Simulation summary

| Formula | Symmetry | Case | Theory | Remark | Result |
|---|---|---|---|---|---|
| rhombohedral Ni9Sc2Ba | No. 166 | - | r²SCAN | - | average volume per atom 13.9 Å^3/atom |
| tetragonal Sn3ZnRh4Sr2 | No. 115 | 119Sn Mössbauer spectrum | r²SCAN | - | average Mössbauer isomer shift (IS) referenced to CaSnO3 or SnO2 1.73 mm/s |
| triclinic C11H20AuClN4O | No. 2 | - | r2SCAN+rVV10 shifted to the HSE06 gap | - | refractive index for 589 nm light polarised at an angle of 29° to the a-axis 1.66; refractive index at 589 nm in a direction 35° from the b axis 1.83; n (λ = 589 nm, E at 52° to c) 1.88 |
| TaSi2 | I4/mmm | - | r²SCAN | - | reflectance at 450 nm 44 %; reflectance at 550 nm 47 %; reflectance at 633 nm 48 %; reflectance at 650 nm 47 % |
| Mg2ZnMoN4 | I-42m | - | r²SCAN | - | average Bader volume of Mg 5.3 Å³; average Bader volume of Zn 11.4 Å³; average Bader volume of Mo 11.4 Å³; average Bader volume of N 16.8 Å³ |
| tetragonal IrRu3Sc4 | No. 139 | - | r²SCAN | - | E_f -0.73 eV atom⁻¹ |
| triclinic Ru7Sr2O18 | No. 2 | - | HSE06 | - | calculated energy gap 1.09 eV |
| trigonal Ga6IrMg2 | No. 164 | - | r²SCAN | - | ωp 4.84 eV; √⟨v_F²⟩ 7.37 ×10⁵ m/s; resistivity–mean free path product (ρλ) 16.5 ×10⁻¹⁶ Ω m²; ωp,min 4.15 eV; max. plasma freq. 5.15 eV; resistivity–mean free path product along the best axis 15.4 ×10⁻¹⁶ Ω m² |
| monoclinic ZnHf2Ge2 | No. 12 | - | r²SCAN | - | color coordinate L* 77; color coordinate a* 0.00; CIELAB yellow-blue coordinate b* 3; chroma C* 3 |
| tetragonal In2Y2Sr | No. 127 | - | r²SCAN | - | D(EF) 0.75 per eV per atom |
| tetragonal CuMoNb2 | No. 123 | - | r²SCAN | - | number of electrons in occupied 4d states per Nb atom 4.3; occupied Nb 4d band center relative to the Fermi level -2.27 eV; number of electrons in occupied 4d states per Mo atom 5.3; occupied Mo 4d band center relative to the Fermi level -2.27 eV; number of electrons in occupied 3d states per Cu atom 9.6; occupied Cu 3d band center relative to the Fermi level -3.37 eV |
| monoclinic C12H16Cl4N2Pd | No. 12 | - | r2SCAN+rVV10 | - | modulus of rigidity (G) 4.5 GPa; Young's modulus E 12.1 GPa; Poisson's ratio 0.36; density 1.85 g/cm^3; hydrostatic bulk modulus 13.0 GPa; universal anisotropy factor AU 15 |
| tetragonal ZnPt9Nb2 | No. 123 | - | r²SCAN | - | ωp 2.12 eV; √⟨v_F²⟩ 3.52 ×10⁵ m/s; resistivity–mean free path product (ρλ) 49.4 ×10⁻¹⁶ Ω m²; ωp,min 2.09 eV; max. plasma freq. 2.18 eV; resistivity–mean free path product along the best axis 49.2 ×10⁻¹⁶ Ω m² |
| tetragonal TiRb2Br5Cl | No. 107 | - | r2SCAN+rVV10 | - | effective mass of electrons in the (001) plane 2.0 mₑ; electron effective mass along c 7.7 mₑ |
| orthorhombic CoMgAs | No. 62 | - | r²SCAN | - | Co 3d partial density of states at the Fermi level per eV per Co atom 0.91; As 4s partial density of states at the Fermi level per eV per As atom 0.025; As 4p partial density of states at the Fermi level per eV per As atom 0.29 |
| tetragonal Ag3CoY4 | No. 123 | - | r²SCAN | - | net magnetic moment μ 0.12 μ_B/atom |
| monoclinic CdPbOCl2 | No. 14 | - | r²SCAN | - | calculated smallest direct band-gap energy Eg,dir 3.78 eV; calculated fundamental gap including spin–orbit effects 3.60 eV |
| BaSeF | C2/m | - | r2SCAN+rVV10 | - | E(VB) − E(VB−1) 0.27 eV |
| CaZr2Rh3 | P4/mmm | - | r²SCAN | - | size of the Zr NMR quadrupolar coupling CQ 3.04 MHz; Zr NQR frequency ν_NQR (highest line) 0.913 MHz |
| monoclinic Rh3Ca4C5 | No. 12 | - | r²SCAN | - | number of electrons in occupied 4d states per Rh atom 8.3; occupied Rh 4d band center relative to the Fermi level -2.38 eV; number of electrons in occupied 2p states per C atom 3.4; occupied C 2p band center relative to the Fermi level -4.61 eV |
| hexagonal Al5Co2 | No. 194 | - | r²SCAN | - | imaginary part of the interband dielectric function at 0.5 eV 30; imaginary part of the interband dielectric function at 0.75 eV 50; imaginary part of the interband dielectric function at 1 eV 42; imaginary part of the interband dielectric function at 1.25 eV 23; imaginary part of the interband dielectric function at 1.5 eV 23; imaginary part of the interband dielectric function at 2 eV 24 |
| orthorhombic Au5Ca2Ge3 | No. 72 | - | r²SCAN | - | D(EF) 0.34 per eV per atom |
| SmAu2Al2 | P4/nmm | - | r²SCAN | - | color coordinate L* 75; color coordinate a* 6; CIELAB yellow-blue coordinate b* 6; chroma C* 8 |
| tetragonal ScCaP | No. 139 | - | r²SCAN | - | ωp 2.71 eV; √⟨v_F²⟩ 3.65 ×10⁵ m/s; resistivity–mean free path product (ρλ) 26.6 ×10⁻¹⁶ Ω m²; ωp,min 1.21 eV; max. plasma freq. 3.20 eV; resistivity–mean free path product along the best axis 19.3 ×10⁻¹⁶ Ω m² |
| tetragonal Sn3Pd4CaSr2 | No. 115 | - | r²SCAN | - | color coordinate L* 75; color coordinate a* 8; CIELAB yellow-blue coordinate b* 11; chroma C* 14 |
| monoclinic Au5Cu2La5 | No. 12 | - | r²SCAN | - | number of electrons in occupied 5d states per Au atom 9.6; occupied Au 5d band center relative to the Fermi level -5.04 eV |
| Sc3PdSn3 | C2/m | - | r²SCAN | - | E_f -0.73 eV atom⁻¹ |
| TeO2 | Pmc21 | - | r2SCAN+rVV10 | - | mean Bader effective charge QB of Te 2.41 e; mean Bader effective charge QB of O -1.20 e |
| triclinic C8H3B2Br4MnO3 | No. 2 | - | r2SCAN+rVV10 shifted to the HSE06 gap | - | refractive index in the long-wavelength limit 1.85; ion-clamped dielectric constant 3.44; index of refraction at 589 nm 1.91; optical anisotropy Δn in the long-wavelength limit 0.098; birefringence (λ = 589 nm) 0.105; Abbe number Vd 21 |
| monoclinic UTm2Sr3P6 | No. 12 | - | HSE06 | 4f levels left out | calculated smallest direct band-gap energy Eg,dir 1.43 eV; calculated fundamental gap including spin–orbit effects 1.22 eV; calculated minimum direct band gap with spin-orbit coupling 1.25 eV |
| hexagonal copper(III) fluoride | No. 182 | - | r²SCAN | - | C11 146 GPa; C12 55.4 GPa; C13 71.0 GPa; C33 178 GPa; C44 76.8 GPa |
| tetragonal AlRh6Ti | No. 123 | - | r²SCAN | - | ωp 4.35 eV; √⟨v_F²⟩ 3.43 ×10⁵ m/s; resistivity–mean free path product (ρλ) 10.0 ×10⁻¹⁶ Ω m²; ωp,min 4.24 eV; max. plasma freq. 4.55 eV; resistivity–mean free path product along the best axis 9.14 ×10⁻¹⁶ Ω m² |